According to HSE06@PBE, Li4SiO4 in Cmcm has a calculated energy band gap of 7.06 eV.

At the PBE level, the (010) face of orthorhombic Ca₂SnO₄ (calcium orthostannate) in Pbam (4.8 Å thick film) shows a valence band maximum below the vacuum level of 4.71 eV.

According to PBE, orthorhombic GaAlAs₂ in Pmn2₁ has a calculated energy band gap of 0.90 eV.

According to PET-MAD-S 1.6 (machine-learned potential), Ir3Te2Se4 in Cm has a polycrystalline transverse sound velocity of 2.231 km s⁻¹ and a Debye temperature ΘD from the average sound velocity of 267.5 K.

At the PBEsol level, the (100) surface of GdFe2Ge2 in I4/mmm (8.0 Å film) shows an average nearest-neighbor distance ⟨dNN⟩ of 2.428 Å, a vertical distance between the film's topmost and bottommost nuclei of 6.579 Å and a minimum interatomic distance of 2.309 Å.

According to rev-vdW-DF2, a freestanding sheet of monoclinic Mo₂Te₃S in Cm (1-layer slab) has an average nearest-neighbor distance ⟨dNN⟩ of 2.569 Å, a thickness between the outermost atoms of 3.769 Å, a lattice parameter a of 3.435 Å and a b lattice parameter of 5.930 Å.

At the PBE level, the (11-20) surface of InAl2N3 in P3m1 (9.8 Å film) shows an E_vac − E_CBM of 4.08 eV.

According to PBEsol, a Re atom occupying a Mo lattice site (Re(Mo)) in cubic MoRu₂Al in Fm3̄m (1 of 8 replaced) has a substitutional energy of 0.85 eV.

According to PBE+D3(BJ), a neutral W-on-Nb antisite defect (W(Nb)) in trigonal NbWS₃Te in P3m1 (supercell size: 24 atoms, reference: pure elements) has an energy of formation of 0.84 eV.

According to LDA, the (110) surface of TiMoN in Imma (5.9 Å film) (remark: doubtful: it includes the strain energy of another functional's geometry) has a surface energy per unit area of 3.19 J m⁻².

According to HSE06, the (110) face of cubic CdO (cadmium oxide) in F4̄3m (5.5 Å thick film) has a calculated energy band gap of 1.94 eV. Experiment gives bulk CdO (rock-salt, Fm-3m) a band gap of 0.8 eV (298 K, indirect).

According to r2SCAN, the (101) face of tetragonal LaRu₂P₂ in I4/mmm (11.3 Å thick film) has a work function φ of 4.68 eV.